| Formula | Space group | System | Theory | Remark | Electron-phonon mass enhancement parameter λ | Mean free path of electrons at 300 K [nm] |
|---|---|---|---|---|---|---|
| Ba2In3Mg | Cm | - | r2SCAN | - | 0.381 | 5.457 |
| NbTiC2 | Pmmn | - | r2SCAN | - | 0.613 | 5.111 |
| Cu3Pd | Pmm2 | - | r2SCAN | - | 0.125 | 33.60 |
| Mo3Ti5 | Cmmm | - | r2SCAN | - | 0.983 | 2.007 |
| Ir4SrY | F-43m | with the lattice vectors of CaYIr4 | PBEsol | doubtful | 1.528 | 1.489 |
| AgCu4Zr | F-43m | - | PBEsol | - | 0.510 | 3.832 |
| CNTi2 | Cmc21 | - | r2SCAN | doubtful | 1.379 | 1.372 |
| Al4RuTi | Amm2 | - | r2SCAN | - | 0.274 | 8.202 |